Simulation summary

[DFT (PBEsol)] orthorhombic InS (space group Pnnm): me* = 0.24 m0; vs lab value: electron mass = 0.4 m_e (orthorhombic)
[hybrid DFT (HSE06)] Mg2CdZnO4 (space group P3m1, no. 156), (0001) in-plane biaxial strain of +2.4%, no out-of-plane cell relaxation: me* = 0.33 m0
[DFT (r2SCAN)] BiInCl6 (space group R-3): me* = 0.88 m0
[rev-vdW-DF2] Ge2Bi2S2Te3 (space group R3m, no. 160), (0001) in-plane biaxial strain of +1.6%, no out-of-plane cell relaxation (remark: doubtful): me* = 0.22 m0
[DFT (PBEsol)] Cd3HgS4 (space group Amm2, no. 38), +1.5% (010) biaxial strain: me* = 0.09 m0
[DFT (r2SCAN)] Sc4GaN5 (space group I4/m) (remark: doubtful): me* = 0.36 m0
[DFT (r2SCAN)] Sc5GaN6 (space group C2/m) (remark: doubtful): me* = 0.32 m0
[rVV10] C5FeO5 (space group C2/c, no. 15), +1.2% (100) biaxial strain: me* = 4.79 m0
[rVV10] CO2 (space group P4_2/mnm, no. 136), at p = 3 GPa (remark: doubtful: two programs disagree under rVV10): me* = 0.82 m0
[rVV10] C5H8NO3PTe (space group P2_1/c, no. 14) (remark: doubtful): me* = 8.93 m0
[DFT (PBEsol)] Rb2K2CdBi2 (space group R-3m, no. 166): me* = 0.17 m0
[r2SCAN+rVV10] α-GeS, [010]–[001] shear strain: +3.6% (remark: doubtful): me* = 0.32 m0
[DFT (LDA)] C6H14O5 (space group C2, no. 5), at p = 4.5 GPa: me* = 2.84 m0
[DFT (r2SCAN)] LiAcFeH6 (space group P3m1, no. 156), uniaxial strain ε = -1% along [0001]: me* = 0.96 m0
[hybrid DFT (HSE06)] CsCuF6 (space group R-3, no. 148), +1.5% (10-10) biaxial strain: me* = 3.63 m0
[LAK] paratellurite (TeO2): me* = 0.98 m0
[DFT (LDA)] K3Na2AuO2Te (space group P-4m2): me* = 1.05 m0
[DFT (PBEsol)] KNbO3 (space group P4mm): me* = 0.39 m0
[DFT (PBEsol)] Au3NbSeTe3 (space group R3m, no. 160) (remark: doubtful): me* = 0.55 m0
[DFT (LDA)] C7H3F2P (space group P2_1/m, no. 11): me* = 2.63 m0
[DFT (r2SCAN)] MgCd5S2Te4 (space group P3m1, no. 156): me* = 0.13 m0
[LAK] Li5NBr2 (space group Immm): me* = 0.39 m0
[MS2] SrCu2GeSe4 (space group P3_221, no. 154): me* = 0.10 m0
[DFT (r2SCAN)] kyanite (Al2SiO5) (space group P-1, no. 2), -1% (001) biaxial strain (remark: doubtful: a label or description may not fit the structure that was computed): me* = 0.42 m0